Calculated properties

1. LaAuSi (space group P6$_3$mc): DFT-PBEsol length of lattice vector a 4.336 Å, lattice parameter c 8.330 Å